Calculated properties

[LAK on r2SCAN geometries] low-density non-crystalline InGaZnO4 (mass density 5.53 g/cm³), Ga atom (neighbours O at 1.83, 1.85 and 1.93 Å; H at 1.55 Å; nearest metal Ga at 2.73 Å; 1.55 Å from the defect) at an O vacancy holding one H (charge +1; as H on metal; the missing O was bonded to 3 In and 1 Ga; nearest metals Ga at 1.9 Å, In at 2.5 Å, In at 2.5 Å, In at 2.6 Å and Ga at 3.3 Å) (remark: such values missed their lab check; a learned potential made the glass): ⁷¹Ga quadrupolar coupling constant C_Q = -27.8 MHz, asymmetry ηQ of the quadrupole coupling tensor = 0.56